{"compound": "gaseous FeO(OH)2⁺", "system": "quartet, cation of: dihydroxooxoiron", "method": "ωB97X-D3(BJ)", "remark": "a ground state's spin is unsure", "zero-point energy [eV]": 0.759, "lowest harmonic wavenumber [cm-1]": 141, "highest harmonic wavenumber [cm-1]": 3779}
{"compound": "gaseous CF", "system": "name: carbon monofluoride", "method": "ωB97X-D3(BJ)", "zero-point energy [eV]": 0.083, "harmonic wavenumber [cm-1]": 1331}
{"compound": "gaseous TaI5⁻", "system": "doublet, anion of: tantalum pentaiodide", "method": "ωB97X-D3(BJ)", "zero-point energy [eV]": 0.083, "lowest harmonic wavenumber [cm-1]": 21, "highest harmonic wavenumber [cm-1]": 222}
{"compound": "gaseous SnFCl3⁻", "system": "doublet, anion of: trichlorofluorotin", "method": "ωB97X-D3(BJ)", "zero-point energy [eV]": 0.116, "lowest harmonic wavenumber [cm-1]": 23, "highest harmonic wavenumber [cm-1]": 570}
{"compound": "gaseous GaMe(NiPr2)⁺", "system": "singlet, cation of: (diisopropylamido)(methyl)gallium", "method": "ωB97X-D3(BJ)", "zero-point energy [eV]": 6.320}
{"compound": "gaseous AlHI2⁺", "system": "doublet, cation of: hydridodiiodoaluminium", "method": "ωB97X-D3(BJ)", "zero-point energy [eV]": 0.234}
{"compound": "gaseous LaFCl2", "system": "name: dichlorofluorolanthanum", "method": "ωB97X-D3(BJ)", "zero-point energy [eV]": 0.088}
{"compound": "gaseous HfCl3(O2CH)⁻", "system": "doublet, anion of: trichloro(formato)hafnium", "method": "ωB97X-D3(BJ)", "zero-point energy [eV]": 0.725, "lowest harmonic wavenumber [cm-1]": 28, "highest harmonic wavenumber [cm-1]": 3021}
{"compound": "gaseous RuEt(CO)2", "system": "name: dicarbonyl(ethyl)ruthenium", "method": "ωB97X-D3(BJ)", "zero-point energy [eV]": 2.208}
{"compound": "gaseous TaF4Cl⁻", "system": "doublet, anion of: chlorotetrafluorotantalum", "method": "ωB97X-D3(BJ)", "zero-point energy [eV]": 0.223, "lowest harmonic wavenumber [cm-1]": 46, "highest harmonic wavenumber [cm-1]": 635}
{"compound": "gaseous RuMe2⁻", "system": "quartet, anion of: dimethylruthenium", "method": "ωB97X-D3(BJ)", "remark": "a ground state's spin is unsure", "zero-point energy [eV]": 1.797}
{"compound": "gaseous Ti(OMe)3⁻", "system": "singlet, anion of: trimethoxotitanium", "method": "ωB97X-D3(BJ)", "remark": "more diffuse functions might bind the anion more", "zero-point energy [eV]": 3.315}